1. NpTaO4 [P2/c]: r²SCAN+U absolute local spin moment on Np including SOC 3.29 Bohr magnetons